Relaxed structures from a DFT study of the gas-phase protolysis NbF5 + CH3SH → Nb(CH3S)F4 + HF

They can include metastable forms and fragments. Learned potentials proposed many of the starting structures.

The reactants' complex (1 C, 5 F, 4 H, 1 Nb and 1 S atoms, singlet), relaxed in ωB97X-D3(BJ):
12
pbc="F F F"
Nb -0.253 -0.41 1.54
F -1.286 0.997 0.839
F 1.268 0.644 1.239
F -1.665 -1.574 1.149
F 0.866 -1.892 1.722
F -0.56 -0.073 3.322
C 0.572 0.778 -1.729
H -0.109 1.526 -1.305
H 0.534 0.777 -2.825
H 1.596 0.987 -1.394
S 0.166 -0.864 -1.105
H -1.13 -0.897 -1.455
